Simulation summary

HSE06@PBE gives a two-dimensional structure of In₃Se₂S (Cm, No. 8) (2-layer slab) a valence band maximum below the vacuum level of 6.15 eV.
PW91 predicts that the (010) surface of SnSi₅ (Imm2, No. 44) (H-terminated 17.8 Å slab) has a valence band maximum below the vacuum level of 4.34 eV.